When p-type carriers in Be2 O7 Rb2 Si2 (Pnn2) is calculated with HSE06+SOC, the highest power factor normalised by the relaxation time at room temperature is 7.4 ×10¹⁰ W/(m K² s), the highest power factor normalised by the relaxation time at 600 K is 13 ×10¹⁰ W/(m K² s) and the highest power factor normalised by the relaxation time at 900 K is 15 ×10¹⁰ W/(m K² s).